DFT results

TeSeO₄ [Pca2₁] by r2SCAN+rVV10 -> total magnetic moment per atom 0.00 μB per atom
Li2Ni6O7 [R-3m] by r2SCAN+U+rVV10 -> total magnetic moment per atom 0.00 μB per atom
Zr5Sn4 [P63/mcm] by LDA -> total magnetic moment per atom 0.00 μB per atom
Ac3Fe2Sb6 [P2/c] by r2SCAN -> total magnetic moment per atom 0.00 μB per atom
AuInO2 [R-3m] by r2SCAN+rVV10 -> total magnetic moment per atom 0.00 μB per atom
CaHg₂Cd₂O₅HF [C2/m] by r2SCAN+rVV10 -> total magnetic moment per atom 0.00 μB per atom
NaTa4Sb2 [I4/mmm] by r2SCAN+rVV10 -> total magnetic moment per atom 0.00 μB per atom
TaSe₂ [Ama2] by r2SCAN+rVV10 -> total magnetic moment per atom 0.00 μB per atom
HgTa2S4 [Pmm2] by r2SCAN+rVV10 -> total magnetic moment per atom 0.00 μB per atom
Al₂Be₄MgGe₂N₈ [P2/c] by r2SCAN -> total magnetic moment per atom 0.00 μB per atom
Y₄LiSi₃ [I4/mcm] by r2SCAN -> total magnetic moment per atom 0.00 μB per atom
ordered AgMg₀.₅Cd₀.₅I₃ [R3] by HSE06 -> total magnetic moment per atom 0.00 μB per atom